Calculated properties

Q: What does optB88-vdW give for IrIn2 [Fm-3m, no. 225]?
A: The lowest optical phonon frequency at Γ (imaginary shown as negative) is 132.8 1/cm.

Task: estimate the HSE06 hybrid DFT result for Rh5Ni [P4/mmm, no. 123].
Answer: V/N 13.0 Å³/atom

Q: What does r2SCAN meta-GGA give for Ta6Ag3Au [Amm2, no. 38]?
A: The volumetric mass density is 15.22 g/cm³, the average nearest-neighbor distance is 2.810 angstrom, the unit cell dimension a is 4.760 angstrom, the b-axis length is 4.759 angstrom, the unit-cell parameter c is 15.47 angstrom and the avg. distance from Au to its 14 NNs is 3.025 angstrom.

Task: estimate the HSE06 hybrid DFT result for InMnP [P4/nmm, no. 129] (in the MgMnP lattice).
Answer: magnetization M 1.23 μ_B/atom

Task: estimate the GGA-PBEsol result for Na2MnO2 [P-3m1, no. 164].
Answer: volumetric mass density 3.118 g/cm³, average nearest-neighbor distance 2.181 angstrom, unit cell dimension a 3.111 angstrom, unit-cell parameter c 8.445 angstrom and mean Mn-site bond distance (CN = 6) 2.078 angstrom

Task: estimate the HSE06 hybrid DFT result for SrAl4S7 [C2/c, no. 15] (uniaxial ε_[010] = +2%, ε⊥ = 0).
Answer: calculated minimum direct energy gap 3.765 eV

Q: What does GGA-PBEsol give for NaBaScWO6 [F-43m, no. 216] (remark: without LO-TO splitting)?
A: The highest optical phonon frequency at Γ is 871 1/cm.

Q: What does GGA-PBEsol give for TiPdPtAu [I-4m2, no. 119]?
A: The Debye characteristic temperature from elastic data is 327.2 K.

Task: estimate the HISS result for Cu3ZnAl2 [P4/mmm, no. 123].
Answer: V/N 13.0 Å³/atom

Q: What does GGA-PBEsol give for ScS2 [C2/m, no. 12]?
A: The V/N is 18.9 Å³/atom.

Q: What does GGA-PBEsol give for Pb7ZnTe8 [Pmmm]?
A: The lowest optical phonon frequency at Γ (imaginary shown as negative) is -96.81 1/cm.

Q: What does MGGAC give for ordered AlSI0.5Br0.5 [Cm, no. 8] (remark: doubtful)?
A: The CBM effective mass is 0.59 m0.

Task: estimate the HSE06 hybrid DFT result for Mo2Co [I4/mcm, no. 140].
Answer: lowest optical phonon frequency at Γ (imaginary shown as negative) -35.57 1/cm

Q: What does r2SCAN meta-GGA give for Ge7C [Cm, no. 8] (in the Si7C lattice)?
A: The calculated bandgap energy is 0.00 eV.

Task: estimate the GGA-PBEsol result for LaCu3B [Pm-3m, no. 221].
Answer: V/N 14.8 Å³/atom

Task: estimate the SevenNet-0+D3(BJ) (machine-learned potential) result for RbCsS [P4/nmm, no. 129].
Answer: V/N 39.0 Å³/atom